| Compound | Space group | System | Functional | Remark | Electron affinity χ [eV] | expt. |
|---|---|---|---|---|---|---|
| SbAsTe3 | C2/m | (100) surface, ending in Te over AsTe, from the bulk band edges | r²SCAN+rVV10 | - | 4.5 | - |
| orthorhombic Na2Mg2NiH6 | Pnma | (1 1 0) facet, NaH-terminated, with NaMg2H2 beneath, from the bulk band edges | r2SCAN meta-GGA | - | 1.1 | - |
| orthorhombic yttrium oxynitrate | Pcca | (0 1 0) facet, O-terminated, with N beneath, from the bulk band edges | HSE06 hybrid DFT | - | 4.5 | - |
| orthorhombic strontium stannate | Pnma | (0 1 0) facet, O-terminated, with Sn beneath, from the bulk band edges | r2SCAN meta-GGA | - | 3.6 | - |
| HfO2 | Pca21 | (210) surface, ending in HfO over HfO and O, from the bulk band edges | HSE06 hybrid DFT | - | 1.7 | HfO2 (phase not stated): electron affinity = 2.7 eV |
| brownmillerite Ca2FeGaO5 | - | (1 0 0) facet, terminated by 2 O, with O beneath, from the bulk band edges | HSE06 hybrid DFT | - | 2.9 | - |
| NaCl-type neodymium nitride | - | (2 1 0) facet, terminated by a half-occupied layer of NdN, with NdN beneath, from the bulk band edges | r2SCAN meta-GGA | 4f levels left out | 2.9 | - |
| orthorhombic Ag2RhF5 | Cmcm | (0 1 0) facet, terminated by 2 F, with 2 Ag beneath, from the bulk band edges | r2SCAN meta-GGA | - | 6.1 | - |
| tetragonal BiCu2O4 | I4_1/a | (2 1 1) facet, BiO-terminated, with O beneath, from the bulk band edges | r2SCAN meta-GGA | - | 4.5 | - |
| monoclinic Ge2MoO6 | C2/c | (1 0 0) facet, terminated by a half-occupied layer of O, with Ge, a half-occupied layer of O and O beneath, from the bulk band edges | HSE06 hybrid DFT | - | 5.1 | - |
| orthorhombic thallium tetrathiophosphate | Pnma | (0 0 1) facet, S-terminated, with 2 Tl beneath, from the bulk band edges | HSE06 hybrid DFT | - | 2.6 | - |
| rhombohedral Sc3MoO6 | R-3 | (11-23) facet, terminated by a half-occupied layer of O, with a half-occupied layer of Mo, a half-occupied layer of O and O beneath, from the bulk band edges | r²SCAN+U | - | 2.1 | - |
| monoclinic Ag2Al2TeS3 | C2 | (0 0 1) facet, Ag-terminated, with Te beneath, from the bulk band edges | HSE06 hybrid DFT | - | 3.6 | - |
| Sr4AlNbO8 | P21/c | (100) surface, ending in Sr over O, from the bulk band edges | r2SCAN meta-GGA | - | -0.1 | - |
| tetragonal CaSn4Te5 | I4/mmm | (1 1 0) facet, CaSn4Te5-terminated, with CaSn4Te5 beneath, from the bulk band edges | r²SCAN+rVV10 | - | 3.6 | - |
| monoclinic Sr3MoN4 | C2/c | (0 0 1) facet, Sr-terminated, with N beneath, from the bulk band edges | r2SCAN meta-GGA | - | 0.8 | - |
| M'-dysprosium tantalate | - | (0 0 1) facet, O-terminated, with O and DyTa beneath, from the bulk band edges | r2SCAN meta-GGA | 4f levels left out | 3.3 | - |
| monoclinic Ba2Ni3O8 | C2/m | (1 1 0) facet, O-terminated, with O and Ba beneath, from the bulk band edges | HSE06 hybrid DFT | - | 2.8 | - |
| MgB12C2 | Imma | (011) surface, ending in 2 B over Mg, from the bulk band edges | r2SCAN meta-GGA | - | 3.0 | - |
| La2Te4O11 | C2/c | (201) surface, ending in O over Te, from the bulk band edges | r2SCAN meta-GGA | - | 2.4 | - |
| monoclinic Y2MgMnO6 | C2/m | (3 1 -1) facet, terminated by 2 O, with O beneath, from the bulk band edges | r²SCAN+U | - | 3.7 | - |
| tetragonal BaCrF4 | I4/mcm | (1 0 1) facet, F-terminated, with Cr beneath, from the bulk band edges | HSE06 hybrid DFT | - | 1.8 | - |
| MgZn2F6 | P42/mnm | (001) surface, ending in ZnF2 over MgF2, from the bulk band edges | HSE06 hybrid DFT | - | 2.0 | - |
| monoclinic Pr(HF)(BF4)2F | P2_1/m | (1 0 0) facet, terminated by F (out of F3B), with F, B (out of FB), 2 F, F (out of FB), F2B (out of F3B) and Pr beneath, from the bulk band edges | r2SCAN meta-GGA | 4f levels left out | 2.9 | - |
| hexagonal Ba3Ir(CN)3 | P6_3/m | (0001) facet, Ba3Ir(CN)3-terminated, with Ba3Ir(CN)3 beneath, from the bulk band edges | r2SCAN meta-GGA | - | 1.6 | - |
| Ag3(NO3)2(N3) | Cmc21 | (010) surface, ending in N over NO4, from the bulk band edges | r2SCAN meta-GGA | - | 3.6 | - |
| orthorhombic In4As3P | Pmm2 | (0 1 0) facet, InP-terminated, with InAs beneath, from the bulk band edges | r²SCAN+rVV10 | - | 4.8 | - |
| orthorhombic GST124 | Pbam | (0 1 0) facet, Te-terminated, with Sb beneath, from the bulk band edges | HSE06 hybrid DFT | - | 4.1 | - |
| monoclinic TlNdP2S7 | P2_1/c | (1 1 0) facet, S-terminated, with TlS beneath, from the bulk band edges | r²SCAN+rVV10 | 4f levels left out | 3.7 | - |
| monoclinic Cu2Ga2Se3S | C2 | (0 0 1) facet, Cu-terminated, with Se beneath, from the bulk band edges | HSE06 hybrid DFT | - | 4.0 | - |
| triclinic Cu4Mo5O17 | P-1 | (1 0 0) facet, terminated by a half-occupied layer of O, with O, a half-occupied layer of O and O beneath, from the bulk band edges | r2SCAN meta-GGA | - | 5.0 | - |
| orthorhombic CuCdVO4 | Cmcm | (1 0 0) facet, O-terminated, with CuCdVO2 beneath, from the bulk band edges | r2SCAN meta-GGA | - | 3.9 | - |